Compound, Symmetry, Case, Method, Result
Zr₂AsN, #123, "(110) face, 5.0 Å film", rev-vdW-DF2, E_vac − EF 4.04 eV
MnCoB2, Pmc21, "Cr substituting for Mn, 25% Cr", r²SCAN, average DOS within approximately ±0.4 eV of the Fermi level 0.521 states/eV per atom; spin polarization near the Fermi level -36.39 %; M_tot per cell 9.199 μ_B; highest spin moment of any atom 2.269 μ_B